Simulation summary

r²SCAN run on Sn on Ti's site in amorphous Ti42Si8N50, mean over sites (remark: not checked against measurements; a learned potential made the glass; some hops differ from the host atom's; other atoms move most in some hops; sites were chosen for an easy hop of the host's atom) finished: difference in vacancy-mediated diffusion activation energy from Ti self-diffusion, taken as barrier difference less vacancy binding energy = -1.04 eV
r²SCAN run on Au on Ti's site in amorphous TiN, mean over sites (remark: not checked against measurements; a learned potential made the glass; some hops differ from the host atom's; other atoms move most in some hops; some hops don't start from their lowest state; sites were chosen for an easy hop of the host's atom) finished: difference in vacancy-mediated diffusion activation energy from Ti self-diffusion, taken as barrier difference less vacancy binding energy = -1.04 eV
PBEsol on r2SCAN geometries run on Si substituted at the Ti position in non-crystalline Ti42Si8N50, site-averaged (remark: not checked against measurements; a learned potential made the glass; some hops differ from the host atom's; other atoms move most in some hops; sites were chosen for an easy hop of the host's atom) finished: difference in vacancy-mediated diffusion activation energy from Ti self-diffusion, taken as barrier difference less vacancy binding energy = -0.29 eV
r²SCAN run on Au substituted at the Ti position in non-crystalline Ti42Si8N50, site-averaged (remark: not checked against measurements; a learned potential made the glass; some hops differ from the host atom's; some hops don't start from their lowest state; other atoms move most in some hops; sites were chosen for an easy hop of the host's atom) finished: difference in vacancy-mediated diffusion activation energy from Ti self-diffusion, taken as barrier difference less vacancy binding energy = -0.64 eV